Simulation summary

According to PBE+D3(BJ), Na6SbBi [No. 187] has a G_VRH of 13.72 GPa, an E_Hill of 33.77 GPa, an elastic stiffness coefficient c11 of 45.85 GPa, an elastic stiffness coefficient c12 of 14.34 GPa and an elastic stiffness coefficient c13 of 3.89 GPa.

According to SevenNet-l3i5 (machine-learned potential), PbClBr [No. 129] has an average volume per atom of 31.9 Å³/atom.